First-principles data

[PBEsol+U] matlockite-type CeOCl(100) slab, film 4.0 angstroms in thickness: ionization potential (IP) = 5.42 eV